Simulation summary

polar orthorhombic (Pca21) Hf0.5Zr0.5O2 with Si on 6.25% of the cation sites, (111) film at -2% biaxial strain, one quasi-random Hf15Zr15Si2O64 cell; r2SCAN+rVV10 (remark: not checked against measurements); calculated band gap (counting any defect levels) 4.58 eV